Calculated properties

HISS run on (010)-oriented ordered Mg₀.₄Cd₀.₄Hg₀.₂S surface in Cm, 6.1 Å thick layer finished: theoretical minimum direct band gap = 3.495 eV
r2SCAN+D3(BJ) run on Sc₃Se in Pnma, neutral v(Se) defect, Se-rich environment, 32 atoms per supercell finished: E_f = 4.7 eV